r2SCAN+U shifted to the HSE06 gap run on FeInCr2O8 in C2/m finished: computed absorption onset relative to the band gap = 0.04 eV, lowest photon energy with direct absorption coefficient α_dir ≥ 10 μm⁻¹ = 1.09 eV, absorption coefficient at 589 nm from direct transitions = 13 per μm, maximum theoretical PV efficiency for a 0.5-micrometer-thick absorber (direct absorption only) = 30.8 %
r2SCAN+rVV10 run on Rb2PbSn2S4 in C2/m finished: mean atoms-in-molecules (AIM) charge on Rb = 0.81 e, mean atoms-in-molecules (AIM) charge on Pb = 1.06 e, mean atoms-in-molecules (AIM) charge on Sn = 0.86 e, mean atoms-in-molecules (AIM) charge on S = -1.10 e